{"formula": "InY3N4", "sg": "#47", "xc": "revPBE", "energy of formation [eV/atom]": -1.3}
{"formula": "ordered Ge1.5Si1.5N4", "sg": "#9", "xc": "PBE+D3(BJ)", "remark": "doubtful: it includes the strain energy of another functional's geometry", "energy of formation [eV/atom]": -0.6}
{"formula": "La2CdSi", "sg": "Amm2", "xc": "MACE-MPA-0 (machine-learned potential)", "energy of formation [eV/atom]": -0.5}
{"formula": "Ga3In3As2P4", "sg": "#8", "xc": "MACE-MPA-0 (machine-learned potential)", "energy of formation [eV/atom]": -0.3}
{"formula": "Ga2In4As2PSb3", "sg": "#5", "xc": "PET-MAD-S 1.6 (machine-learned potential)", "energy of formation [eV/atom]": -0.3}
{"formula": "InAgCs2Cl2F4", "sg": "#139", "xc": "PET-MAD-S 1.6 (machine-learned potential)", "energy of formation [eV/atom]": -2.3}
{"formula": "InGaAl2O6", "sg": "Cm", "xc": "r2SCAN meta-GGA", "remark": "doubtful: it includes the strain energy of another functional's geometry", "energy of formation [eV/atom]": -2.6}
{"formula": "ordered Si0.75Ge0.25O2", "sg": "#156", "xc": "DFT (PBE)", "energy of formation [eV/atom]": -2.4}
{"formula": "ordered Ga0.8Al0.2P0.4As0.6", "sg": "#160", "xc": "r2SCAN meta-GGA", "remark": "doubtful: it includes the strain energy of another functional's geometry", "energy of formation [eV/atom]": -0.5}
{"formula": "cesium germanium iodide", "sg": "#127", "xc": "DFT (PBEsol)", "remark": "doubtful: it includes the strain energy of another functional's geometry", "energy of formation [eV/atom]": -1.0}
{"formula": "NiRuZrSi2", "sg": "#119", "xc": "SevenNet-0 (machine-learned potential)", "energy of formation [eV/atom]": -0.8}
{"formula": "stishovite (SiO2)", "sg": "P42/mnm", "lab value": "formation enthalpy -874.4 kJ/mol (stishovite, 298 K)", "xc": "r2SCAN meta-GGA", "remark": "doubtful: it includes the strain energy of another functional's geometry", "energy of formation [eV/atom]": -2.8}